First-principles data

Cs2NaFeF6 (space group Fm-3m) by DFT-PBEsol => total magnetic moment per atom 0.50 μB/atom
F (space group R-3m), at 2 GPa by DFT (LDA) => CBM effective mass 1.47 m₀
Cs2CeBr6 (space group P-3m1) by DFT-PBEsol => C33 18.85 GPa, C44 3.45 GPa, Poisson's ratio (Voigt–Reuss–Hill average) 0.304
V2CoSn (space group Immm) by WC => DOS near EF (about ±0.2 eV) 0.933 states/eV per atom, average Fermi velocity 2.821 10⁵ m/s